First-principles data

We ran scalar-relativistic PBE0 on an isolated Ca⁰–Cu⁰ atom pair (ΔE = E_pair − ΣE_atom, lowest electronic state identified) (remark: not checked against measurements) and found that its pair potential V(r) at r = 0.2 Å is 10782.6 eV, its pair potential V(r) at r = 0.25 Å is 6599.9 eV, its pair potential V(r) at r = 0.3 Å is 4236.1 eV, its pair potential V(r) at r = 0.35 Å is 2859.1 eV, its pair potential V(r) at r = 0.4 Å is 2023.2 eV and its pair potential V(r) at r = 0.45 Å is 1480.4 eV.

When an isolated Se⁰–Bi⁰ atom pair (ΔE = E_pair − ΣE_atom, lowest electronic state identified) is calculated with scalar-relativistic ωB97M-V (remark: not checked against measurements), the pair potential V(r) at r = 0.35 Å is 9681.7 eV, the pair potential V(r) at r = 0.4 Å is 6696.7 eV, the pair potential V(r) at r = 0.45 Å is 4727.4 eV, the pair potential V(r) at r = 0.5 Å is 3372.6 eV, the pair potential V(r) at r = 0.6 Å is 1821.7 eV and the pair potential V(r) at r = 0.7 Å is 1063.2 eV.

We ran scalar-relativistic r²SCAN on an isolated Cl⁰–Ba⁰ atom pair (ΔE = E_pair − ΣE_atom, lowest electronic state identified) (remark: not checked against measurements) and found that its pair potential V(r) at r = 0.6 Å is 957.0 eV, its pair potential V(r) at r = 0.7 Å is 578.6 eV, its pair potential V(r) at r = 0.8 Å is 375.7 eV, its pair potential V(r) at r = 0.9 Å is 254.3 eV, its pair potential V(r) at r = 1 Å is 175.2 eV and its pair potential V(r) at r = 1.1 Å is 121.1 eV.

When an isolated P⁰–Ta⁰ atom pair (ΔE = E_pair − ΣE_atom, lowest electronic state identified) is calculated with scalar-relativistic r²SCAN (remark: not checked against measurements), the pair potential V(r) at r = 0.6 Å is 835.2 eV, the pair potential V(r) at r = 0.7 Å is 490.7 eV and the pair potential V(r) at r = 0.8 Å is 303.8 eV.

When an isolated pair of neutral Y and Te atoms (lowest electronic state found, relative to the separate atoms) is calculated with scalar-relativistic CCSD(T) (remark: not checked against measurements), the pair potential V(r) at r = 0.9 Å is 384.6 eV, the pair potential V(r) at r = 1 Å is 253.5 eV, the pair potential V(r) at r = 1.1 Å is 172.2 eV, the pair potential V(r) at r = 1.2 Å is 118.4 eV, the pair potential V(r) at r = 1.3 Å is 81.52 eV and the pair potential V(r) at r = 1.4 Å is 56.38 eV.

When an isolated pair of neutral I and Re atoms (lowest electronic state found, relative to the separate atoms) is calculated with scalar-relativistic PBE0 (remark: not checked against measurements; lacks spin-orbit coupling, which matters here), the pair potential V(r) at r = 2 Å is 1.788 eV, the pair potential V(r) at r = 2.2 Å is -1.116 eV and the pair potential V(r) at r = 2.4 Å is -2.059 eV.

When an isolated pair of neutral Ar and Sn atoms (lowest electronic state found, relative to the separate atoms) is calculated with scalar-relativistic r²SCAN (remark: not checked against measurements), the pair potential V(r) at r = 0.6 Å is 959.6 eV, the pair potential V(r) at r = 0.7 Å is 568.9 eV, the pair potential V(r) at r = 0.8 Å is 348.6 eV, the pair potential V(r) at r = 0.9 Å is 224.5 eV, the pair potential V(r) at r = 1 Å is 150.5 eV and the pair potential V(r) at r = 1.1 Å is 103.3 eV.

When an isolated Fe⁰–Hg⁰ atom pair (ΔE = E_pair − ΣE_atom, lowest electronic state identified) is calculated with scalar-relativistic Hartree-Fock (remark: not checked against measurements), the pair potential V(r) at r = 0.35 Å is 7479.3 eV, the pair potential V(r) at r = 0.4 Å is 5081.4 eV, the pair potential V(r) at r = 0.45 Å is 3579.1 eV, the pair potential V(r) at r = 0.5 Å is 2589.6 eV, the pair potential V(r) at r = 0.6 Å is 1398.3 eV and the pair potential V(r) at r = 0.7 Å is 774.2 eV.

We ran scalar-relativistic PBE0 on an isolated F⁰–K⁰ atom pair (ΔE = E_pair − ΣE_atom, lowest electronic state identified) (remark: not checked against measurements) and found that its pair potential V(r) at r = 0.4 Å is 812.3 eV, its pair potential V(r) at r = 0.45 Å is 614.2 eV, its pair potential V(r) at r = 0.5 Å is 464.7 eV, its pair potential V(r) at r = 0.6 Å is 257.8 eV, its pair potential V(r) at r = 0.7 Å is 144.4 eV and its pair potential V(r) at r = 0.8 Å is 83.47 eV.

When an isolated Cd⁰–La⁰ atom pair (ΔE = E_pair − ΣE_atom, lowest electronic state identified) is calculated with scalar-relativistic LDA (remark: not checked against measurements), the pair potential V(r) at r = 1.4 Å is 52.50 eV, the pair potential V(r) at r = 1.5 Å is 36.06 eV, the pair potential V(r) at r = 1.6 Å is 24.95 eV, the pair potential V(r) at r = 1.8 Å is 11.90 eV, the pair potential V(r) at r = 2 Å is 5.396 eV and the pair potential V(r) at r = 2.2 Å is 2.109 eV.

When an isolated Si⁰–Nb⁰ atom pair (ΔE = E_pair − ΣE_atom, lowest electronic state identified) is calculated with scalar-relativistic MP2 (remark: not checked against measurements), the pair potential V(r) at r = 2 Å is -2.807 eV.

We ran scalar-relativistic PBE0 on an isolated Co⁰–Cu⁰ atom pair (ΔE = E_pair − ΣE_atom, lowest electronic state identified) (remark: not checked against measurements) and found that its pair potential V(r) at r = 2 Å is -1.087 eV.

When an isolated Rb⁰–Os⁰ atom pair (ΔE = E_pair − ΣE_atom, lowest electronic state identified) is calculated with scalar-relativistic MP2 (remark: not checked against measurements), the pair potential V(r) at r = 0.5 Å is 3286.7 eV, the pair potential V(r) at r = 0.6 Å is 1728.4 eV, the pair potential V(r) at r = 0.7 Å is 987.2 eV, the pair potential V(r) at r = 0.8 Å is 595.2 eV, the pair potential V(r) at r = 0.9 Å is 366.8 eV and the pair potential V(r) at r = 1 Å is 228.9 eV.

When an isolated Fe⁰–Rh⁰ atom pair (ΔE = E_pair − ΣE_atom, lowest electronic state identified) is calculated with scalar-relativistic ωB97M-V (remark: not checked against measurements), the pair potential V(r) at r = 0.25 Å is 11823.0 eV, the pair potential V(r) at r = 0.3 Å is 7578.1 eV, the pair potential V(r) at r = 0.35 Å is 5086.5 eV, the pair potential V(r) at r = 0.4 Å is 3535.4 eV, the pair potential V(r) at r = 0.45 Å is 2525.1 eV and the pair potential V(r) at r = 0.5 Å is 1854.1 eV.

We ran scalar-relativistic CCSD(T) on an isolated pair of neutral Mg and Ru atoms (lowest electronic state found, relative to the separate atoms) (remark: not checked against measurements) and found that its pair potential V(r) at r = 2.4 Å is -0.605 eV.

We ran scalar-relativistic ωB97M-V on an isolated Be⁰–C⁰ atom pair (ΔE = E_pair − ΣE_atom, lowest electronic state identified) (remark: not checked against measurements) and found that its pair potential V(r) at r = 0.6 Å is 48.01 eV, its pair potential V(r) at r = 0.7 Å is 31.29 eV, its pair potential V(r) at r = 0.8 Å is 20.34 eV, its pair potential V(r) at r = 0.9 Å is 12.69 eV, its pair potential V(r) at r = 1 Å is 7.533 eV and its pair potential V(r) at r = 1.1 Å is 3.962 eV.

When an isolated Ge⁰–In⁰ atom pair (ΔE = E_pair − ΣE_atom, lowest electronic state identified) is calculated with scalar-relativistic PBE0 (remark: not checked against measurements), the pair potential V(r) at r = 0.8 Å is 458.5 eV, the pair potential V(r) at r = 0.9 Å is 284.9 eV, the pair potential V(r) at r = 1 Å is 175.7 eV, the pair potential V(r) at r = 1.1 Å is 109.2 eV, the pair potential V(r) at r = 1.2 Å is 68.88 eV and the pair potential V(r) at r = 1.3 Å is 44.04 eV.

We ran scalar-relativistic LDA on an isolated O⁰–Nb⁰ atom pair (ΔE = E_pair − ΣE_atom, lowest electronic state identified) (remark: not checked against measurements) and found that its pair potential V(r) at r = 0.15 Å is 10758.1 eV, its pair potential V(r) at r = 0.2 Å is 6323.1 eV, its pair potential V(r) at r = 0.25 Å is 3991.3 eV, its pair potential V(r) at r = 0.3 Å is 2613.6 eV, its pair potential V(r) at r = 0.35 Å is 1773.6 eV and its pair potential V(r) at r = 0.4 Å is 1246.2 eV.

We ran scalar-relativistic r²SCAN on an isolated Sc⁰–Pd⁰ atom pair (ΔE = E_pair − ΣE_atom, lowest electronic state identified) (remark: not checked against measurements) and found that its pair potential V(r) at r = 2 Å is -2.987 eV.

When an isolated Cl⁰–Ar⁰ atom pair (ΔE = E_pair − ΣE_atom, lowest electronic state identified) is calculated with scalar-relativistic Hartree-Fock (remark: not checked against measurements), the pair potential V(r) at r = 0.45 Å is 989.4 eV, the pair potential V(r) at r = 0.5 Å is 747.2 eV, the pair potential V(r) at r = 0.6 Å is 460.0 eV, the pair potential V(r) at r = 0.7 Å is 305.0 eV, the pair potential V(r) at r = 0.8 Å is 208.4 eV and the pair potential V(r) at r = 0.9 Å is 138.1 eV.

We ran scalar-relativistic PBE0 on an isolated B⁰–Ag⁰ atom pair (ΔE = E_pair − ΣE_atom, lowest electronic state identified) (remark: not checked against measurements) and found that its pair potential V(r) at r = 0.9 Å is 57.46 eV, its pair potential V(r) at r = 1 Å is 34.27 eV, its pair potential V(r) at r = 1.1 Å is 20.63 eV, its pair potential V(r) at r = 1.2 Å is 12.31 eV, its pair potential V(r) at r = 1.3 Å is 7.063 eV and its pair potential V(r) at r = 1.4 Å is 3.686 eV.

We ran scalar-relativistic ωB97M-V on an isolated pair of neutral Li and V atoms (lowest electronic state found, relative to the separate atoms) (remark: not checked against measurements) and found that its pair potential V(r) at r = 2.2 Å is -0.903 eV.

When an isolated He⁰–Au⁰ atom pair (ΔE = E_pair − ΣE_atom, lowest electronic state identified) is calculated with scalar-relativistic ωB97M-V (remark: not checked against measurements), the pair potential V(r) at r = 0.35 Å is 717.9 eV, the pair potential V(r) at r = 0.4 Å is 506.3 eV, the pair potential V(r) at r = 0.45 Å is 363.5 eV, the pair potential V(r) at r = 0.5 Å is 265.4 eV, the pair potential V(r) at r = 0.6 Å is 147.9 eV and the pair potential V(r) at r = 0.7 Å is 86.55 eV.

When an isolated Co⁰–Ir⁰ atom pair (ΔE = E_pair − ΣE_atom, lowest electronic state identified) is calculated with scalar-relativistic r²SCAN (remark: not checked against measurements; r2SCAN's free Co atom has a configuration that isn't the lowest in CCSD(T); lacks spin-orbit coupling, which matters here), the pair potential V(r) at r = 1 Å is 139.3 eV, the pair potential V(r) at r = 1.1 Å is 82.59 eV, the pair potential V(r) at r = 1.2 Å is 48.75 eV, the pair potential V(r) at r = 1.3 Å is 28.27 eV, the pair potential V(r) at r = 1.4 Å is 15.88 eV and the pair potential V(r) at r = 1.5 Å is 8.088 eV.